wurtzite-stannite Cu2CdGeS4 (Pmn21)
functional: r2SCAN meta-GGA
modulus of elasticity in shear: 29.6 GPa
modulus of elasticity in tension: 78.6 GPa
Poisson coefficient: 0.33
calculated density: 4.62 g cm⁻³
bulk modulus under hydrostatic loading: 76.1 GPa
elastic anisotropy (universal index): 0.25
expt.: density = 4.595 g/cm³ (wurtz-stannite, 300 K, X-ray)

AuTeBr$_8$ (P$\bar{1}$)
functional: r2SCAN+rVV10
modulus of elasticity in shear: 5.7 GPa
modulus of elasticity in tension: 14.8 GPa
Poisson coefficient: 0.30
calculated density: 4.92 g cm⁻³
bulk modulus under hydrostatic loading: 12.3 GPa
elastic anisotropy (universal index): 1.1

Cd2Sn2SbAs3 (C2)
functional: r2SCAN+rVV10
modulus of elasticity in shear: 23.6 GPa
modulus of elasticity in tension: 61.9 GPa
Poisson coefficient: 0.31
calculated density: 5.69 g cm⁻³
bulk modulus under hydrostatic loading: 53.9 GPa
elastic anisotropy (universal index): 0.74

AgSn(SO4)2 (R-3)
functional: r2SCAN meta-GGA
modulus of elasticity in shear: 19.7 GPa
modulus of elasticity in tension: 51.7 GPa
Poisson coefficient: 0.31
calculated density: 4.59 g cm⁻³
bulk modulus under hydrostatic loading: 42.3 GPa
elastic anisotropy (universal index): 0.74

TaCoRuCu (Pmmm)
functional: r2SCAN meta-GGA
modulus of elasticity in shear: 103 GPa
modulus of elasticity in tension: 269 GPa
Poisson coefficient: 0.30
calculated density: 12.7 g cm⁻³
bulk modulus under hydrostatic loading: 226 GPa
elastic anisotropy (universal index): 1.2

Fe$_{10}$AlB$_3$ (Fm$\bar{3}$m)
functional: r2SCAN meta-GGA
modulus of elasticity in shear: 82.6 GPa
modulus of elasticity in tension: 216 GPa
Poisson coefficient: 0.31
calculated density: 6.82 g cm⁻³
bulk modulus under hydrostatic loading: 187 GPa
elastic anisotropy (universal index): 0.01

La2SnBi (Cmcm)
functional: r2SCAN+rVV10
modulus of elasticity in shear: 28.0 GPa
modulus of elasticity in tension: 72.0 GPa
Poisson coefficient: 0.28
calculated density: 7.34 g cm⁻³
bulk modulus under hydrostatic loading: 55.1 GPa
elastic anisotropy (universal index): 2.2

La$_4$B$_2$CI$_5$ (C2/m)
functional: r2SCAN+rVV10
modulus of elasticity in shear: 14.6 GPa
modulus of elasticity in tension: 37.4 GPa
Poisson coefficient: 0.28
calculated density: 5.27 g cm⁻³
bulk modulus under hydrostatic loading: 26.2 GPa
elastic anisotropy (universal index): 3.1

Zr4Pt2In5 (P2/m)
functional: r2SCAN meta-GGA
modulus of elasticity in shear: 50.1 GPa
modulus of elasticity in tension: 128 GPa
Poisson coefficient: 0.28
calculated density: 9.38 g cm⁻³
bulk modulus under hydrostatic loading: 94.3 GPa
elastic anisotropy (universal index): 0.94

Nb$_{14}$MoZn (P4/mmm)
functional: r2SCAN meta-GGA
modulus of elasticity in shear: 24.6 GPa
modulus of elasticity in tension: 70.5 GPa
Poisson coefficient: 0.43
calculated density: 8.59 g cm⁻³
bulk modulus under hydrostatic loading: 175 GPa
elastic anisotropy (universal index): 4.1

Ti4O7 (P1)
functional: r2SCAN+U
modulus of elasticity in shear: 83.1 GPa
modulus of elasticity in tension: 217 GPa
Poisson coefficient: 0.31
calculated density: 4.26 g cm⁻³
bulk modulus under hydrostatic loading: 187 GPa
elastic anisotropy (universal index): 0.21
expt.: Ti4O7 (room-temperature triclinic, P-1): density = 4.32 g/cm³ (298 K, X-ray density)

Ni$_3$P (Pnma)
functional: r2SCAN meta-GGA
modulus of elasticity in shear: 68.6 GPa
modulus of elasticity in tension: 186 GPa
Poisson coefficient: 0.36
calculated density: 7.93 g cm⁻³
bulk modulus under hydrostatic loading: 215 GPa
elastic anisotropy (universal index): 0.44
expt.: Ni3P (I-4): density = 7.66 g/cm³ (X-ray); Ni3P (schreibersite, I-4): bulk modulus = 195 GPa (298 K, isothermal, third-order Birch-Murnaghan fit, powder and single-crystal data, synchrotron XRD compression)